Calculated properties

- Mg2CdSeS2 (space group Cmc21), Ag on Cd's site: r²SCAN+rVV10, against HSE06's band edges acceptor CTL w.r.t. VBM 1.53 eV, distance of the deepest charge transition level from the closer band edge 1.53 eV
- Hg2BeTe3 (space group Cmc21), Bi on Te's site: r²SCAN+rVV10, against HSE06's band edges acceptor CTL w.r.t. VBM 0.08 eV, distance of the deepest charge transition level from the closer band edge 0.08 eV